crystal & theory & remark & ΔE_ads from the free atom (negative = exothermic) [eV] \\
\hline
lone W adatom on the Mn-alloyed Ru(0001) surface, with Mn in 25% of top-layer sites & r2SCAN+rVV10 & this method missed its lab check on metal adatoms; the added element's arrangement is assumed & -7.010 \\
lone Mo adatom on the Ge-alloyed Cu(111) surface, with Ge in 25% of top-layer sites & DFT (PBEsol) & the same calculation in r2SCAN+rVV10 missed its lab check on metal adatoms; the added element's arrangement is assumed & -2.716 \\
single Nb atom adsorbed on Mo(110) & r2SCAN+rVV10 & this method missed its lab check on metal adatoms & -5.981 \\